First-principles data

[PBEsol] SrIr2P2 (space group P32), Ru substituting for Ir (site 1 of 2), 1 in 18: energy of substitution = 0.27 eV
[r2SCAN+SOC] A15 Mo3Ge (space group Pm-3n, cubic), substitutional Ta on the Ge site, 1 out of 8 (remark: doubtful: it includes the strain energy of another functional's geometry): energy of substitution = 0.94 eV
[HSE06] half-Heusler LiAlSi, substitutional Sb on the Si site, 1 out of 16 (remark: doubtful: it includes the strain energy of another functional's geometry): energy of substitution = 0.31 eV
[AM05] tetragonal perovskite potassium niobate, substitutional Mo on the Nb site, 1 out of 6 (remark: doubtful: it includes the strain energy of another functional's geometry): energy of substitution = 2.04 eV
[SCAN+rVV10] Se4 Sn3, substitutional Bi on the Sn site (site 1 of 2) in a sheet, 1 out of 12 (remark: doubtful: it includes the strain energy of another functional's geometry): energy of substitution = 0.19 eV
[HSE06] hexagonal tantalum diboride, substitutional Br on the B site, 1 out of 16: energy of substitution = 9.17 eV
[r²SCAN] NbAgIn2 (space group P4/mmm), Cu substituting for Ag, 1 in 8: energy of substitution = 0.04 eV
[r²SCAN] rhombohedral Mg1 Sc1 Se2 (space group R3m, rhombohedral), substitutional Cl on the Se site (site 1 of 2), 1 out of 14: energy of substitution = 0.53 eV
[r2SCAN+D4] tetragonal Sb2 Zn1 (space group P43212, tetragonal), substitutional Cd on the Zn site, 1 out of 8 (remark: doubtful: it includes the strain energy of another functional's geometry): energy of substitution = 0.15 eV
[PBEsol+D3] HgZn5Te6 (space group R3), As substituting for Te (site 2 of 4), 1 in 12: energy of substitution = 1.01 eV
[r²SCAN] rhombohedral Be2 F8 K2 Sr1 (space group R-3m, rhombohedral), substitutional B on the Be site, 1 out of 8: energy of substitution = 5.80 eV
[r²SCAN] monoclinic C1 Hf2 In1 Ti1 (space group P2/m, monoclinic), substitutional Pb on the In site, 1 out of 6: energy of substitution = 0.68 eV